{"formula": "Ni-site Li in amorphous Ni50Ta50", "case": "average over sites", "xc": "PBEsol on r²SCAN geometries", "remark": "not checked against measurements; a learned potential made the glass; some hops end in hardly any well; only 2 sites gave a value; sites were chosen for an easy hop of the host's atom", "migration barrier into a neighboring Ni vacancy [eV]": 1.15}